DFT results

At the r2SCAN-L level, Au substituting for Mg (14-fold site) in BaMg6Al2 (P4/mmm) (8.33% Au) shows a density of states within about 0.4 eV of the Fermi level of 0.443 states/eV per atom.

At the MS1 level, Ga-site Zn (ZnGa) (site 1 of 6) in Al1 As4 Ga6 P3 (Imm2, #44) (sublattice concentration 1/12) shows a calculated widest gap near the Fermi level of 1.491 eV and a calculated gap between filled and empty levels of 0.000 eV.

At the PET-MAD-S 1.6+D3(BJ) (machine-learned potential) level, Hf2ZrPt2Se10 (Cm) shows a bulk modulus of 28 GPa.

At the rVV10 level, neutral Sn on the Ti site (SnTi) in Se2 Sn1 Te2 Ti1 (P2/m, #10) (24-site supercell, all Δμ = 0 relative to the elemental phases) shows a formation energy of 2.10 eV.

According to HSE06 hybrid DFT, the (001) surface of InAlSe2 (C2/c) (7.4 Å film) has a calculated band gap of 2.04 eV.

According to r2SCAN meta-GGA, Sn substituting for Ga in InGa2Al2P5 (I-4m2) (1 in 6) has a lattice constant a of 3.954 Å, a lattice constant c of 27.92 Å, a mean distance from the doped site to its 4 nearest neighbours of 2.562 Å and a change in volume per atom of 1.977 %.

According to HSE06+D3, a two-dimensional crystal of B1 Bi1 Ca1 S4 (C2/m, #12) (number of layers: 1) has a calculated smallest direct gap of 3.497 eV.

According to HSE06 hybrid DFT, TiIr2Ga (I4/mmm) has a volume of 14.2 Å³/atom.

According to r2SCAN+SOC, Al-site In (InAl) (site 3 of 5) in Al12 Ga3 Zn1 (P4/mmm, #123) (sublattice concentration 1/24) has a substitution energy of 0.71 eV.

According to r2SCAN+rVV10, Pt-site W (WPt) (site 3 of 3) in tetragonal Pt3Al (P4/mbm, #127) (sublattice concentration 1/24) has a substitution energy of 1.37 eV.

According to r2SCAN+SOC, Ca-site La (LaCa) (18-fold site) in Ca3 Pt4 Zn7 (P-1, #2) (sublattice concentration 1/6) (remark: doubtful: it includes the strain energy of another functional's geometry) has a substitution energy of -0.78 eV.

At the PET-OMat-S (machine-learned potential) level, Hf4Ir4Co4ZnIn3 (P-43m) shows a bulk modulus of 171 GPa.